Calculated properties

## KCu4AsS4 (space group P21), As vacancy
HSE06 results
remark: further charges may be stable
(+1/-2) level relative to the valence band maximum: 1.12 eV
(+1/-2) level's depth below the conduction band minimum: 1.12 eV
(-2/-3) level relative to the valence band maximum: 1.43 eV
(-2/-3) level's depth below the conduction band minimum: 0.82 eV

## KNaTe (potassium sodium telluride) (space group Pnma, #62), Te_{i}
r2SCAN+rVV10 with HSE06 band edges results
(+2/+1) level relative to the valence band maximum: 0.04 eV
(+2/+1) level's depth below the conduction band minimum: 2.85 eV
(+1/0) level relative to the valence band maximum: 0.43 eV
(+1/0) level's depth below the conduction band minimum: 2.46 eV
(0/-2) level relative to the valence band maximum: 2.57 eV
(0/-2) level's depth below the conduction band minimum: 0.33 eV

## Ta6Sr3Si4O26 (space group P-62m, #189), Fe_{Ta}
HSE06 results
remark: further charges may be stable
(-2/-3) level relative to the valence band maximum: 4.20 eV
(-2/-3) level's depth below the conduction band minimum: 0.51 eV

## Se2S (space group C2), F on S's site
DD-RSH-CAM results
(+1/0) level relative to the valence band maximum: 0.59 eV
(+1/0) level's depth below the conduction band minimum: 1.66 eV
(0/-1) level relative to the valence band maximum: 1.41 eV
(0/-1) level's depth below the conduction band minimum: 0.85 eV

## YScO2(O2) (space group Cm), Cl on O's site, site 2a at 0.78 0 0.66
HSE06 results
(+1/-1) level relative to the valence band maximum: 2.39 eV
(+1/-1) level's depth below the conduction band minimum: 3.06 eV

## Al2O3 (aluminum oxide) (space group Pna21, #33), Gd_{Al}, position 4a, x/a = 0.17, y/b = 0.03, z/c = 0
HSE06 results
remark: 4f levels left out
(+1/0) level relative to the valence band maximum: 0.66 eV
(+1/0) level's depth below the conduction band minimum: 6.34 eV

## AgMg2GaS4 (silver magnesium gallium sulfide) (space group I-42m, #121), Sr_{Ag}
r2SCAN with HSE06 band edges results
(+1/0) level relative to the valence band maximum: 3.20 eV
(+1/0) level's depth below the conduction band minimum: 0.06 eV

## ZrRhSb (zirconium rhodium antimonide) (space group F-43m, #216), Ge_{Sb}
HSE06 results
(0/-1) level relative to the valence band maximum: 0.03 eV
(0/-1) level's depth below the conduction band minimum: 1.51 eV